* LaCo3Si2(110) slab [Imma, No. 74], no spin: r2SCAN surface energy 1.94 J/m²
* Cu8MnV7O32 [Cm, No. 8]: r²SCAN+U+rVV10 (remark: the magnetic order is undecided) largest atomic moment 2.37 μB, magnetisation 0.05 T, lead of parallel spins over the best other order 0.0 meV per magnetic atom